Simulation summary

crystal, symmetry, case, functional, remark, ε(0/+) − E_v [eV], "pressure dependence of the (+1/0) level above E_V, d(E_T − E_V)/dP [meV/GPa]", rate of change with pressure of E_C − E_T for the (+1/0) level [meV/GPa]
diamond cubic Si, Fd-3m, "Au on Si's site next to interstitial Cr, in its lowest form at each charge", r²SCAN, the spin is unsure, 0.13, -5, -13